Calculated properties

Formula; Space group; Case; Functional; Traction (at a rigid opening of 0.25 Å) [GPa]; Traction (at a rigid opening of 0.45 Å) [GPa]; Traction (at a rigid opening of 0.65 Å) [GPa]; Traction (at a rigid opening of 0.9 Å) [GPa]; Traction (at a rigid opening of 1.4 Å) [GPa]; Traction (at a rigid opening of 2.2 Å) [GPa]
Ir; Fm-3m; cleavage through a sheet of Hf on Ir sites in the (111) plane, 3.91 Hf per nm² or 1 per 4 primitive cells of the plane, neutral cell, cut between atomic planes 2.22 Å apart; r2SCAN; 35.0; 41.0; 38.5; 31.1; 16.5; 4.82